Within r2SCAN+rVV10, BaW4N6 in Pmm2 is found to have a γ (most stable face and termination) of 1.10 J/m2.
Within DFT-r2SCAN, Ac4AsSe3 in Pm-3m is found to have a γ (most stable face and termination) of 0.51 J/m2 and a work function ϕ of the energetically favoured termination of the easiest-to-form crystal face of 2.06 eV.